Simulation summary

Ti₂CuAl (No. 123) by DFT (PBEsol) => mass density 5.252 g/cm3, average nearest-neighbor distance ⟨d_NN⟩ 2.695 Å, unit-cell parameter a 2.803 Å, c 7.498 Å, mean distance between the copper site and the 8 closest atoms 2.660 Å